DFT results

Formula  Symmetry  Method  Wavelength of the dip in R(λ) [nm]  dip reflectance [%]
hexagonal BaZr3N4 (barium zirconium nitride)  P6_3/mmc  DFT (r2SCAN)  530  7
RbLuCuSe3  Cmcm  r²SCAN+rVV10  660  11
LaMgGa3  I-4m2  DFT (r2SCAN)  700  55
tetragonal Y5Ru4Pt intermetallic  P4/mmm  DFT (r2SCAN)  450  37
monoclinic Ca3RhC4 (calcium rhodium carbide)  C2/m  DFT (r2SCAN)  560  27
tetragonal V2CoAl intermetallic  I4/mmm  DFT (r2SCAN)  740  55
MoMnRhSi  F-43m  DFT (r2SCAN)  470  51
tetragonal TaV2Ga intermetallic  P4/mmm  DFT (r2SCAN)  460  46
rhombohedral RbCd4As3 (rubidium cadmium arsenide)  R-3m  r²SCAN+rVV10  550  31
orthorhombic CuCaBaGeSi2  Fmmm  DFT (r2SCAN)  430  41
tetragonal CaRu2Al2B (calcium ruthenium aluminum boride)  P4/mmm  DFT (r2SCAN)  530  33
rhombohedral Li6PaO6 (lithium protactinium oxide)  R-3m  DFT (r2SCAN)  560  4
orthorhombic LuAlSi (lutetium aluminum silicide)  Cmcm  DFT (r2SCAN)  540  52
rhombohedral Ti4Ni3Rh intermetallic  R-3m  DFT (r2SCAN)  620  36
tetragonal Ba2CaPt2 intermetallic  P4/mbm  DFT (r2SCAN)  630  35
monoclinic CaLa2ScSe4 (calcium lanthanum scandium selenide)  P2/m  r²SCAN+rVV10  460  9
GaRh2Se4  Fd-3m  DFT (r2SCAN)  610  38
orthorhombic MgRuSi (magnesium ruthenium silicide)  Pnma  DFT (r2SCAN)  400  41
tetragonal LaYAs2 (lanthanum yttrium arsenide)  P4/mmm  r²SCAN+rVV10  540  33
orthorhombic Sr2Ga3Ge (strontium gallium germanide)  Pmm2  DFT (r2SCAN)  430  40
cubic MnFe2Ru intermetallic  F-43m  DFT (r2SCAN)  410  58
SrZn2Al  Cmcm  DFT (r2SCAN)  610  52
BiGaAsO6  P-31c  DFT (r2SCAN)  720  15
orthorhombic LaNi2Ga5 intermetallic  Immm  DFT (r2SCAN)  410  48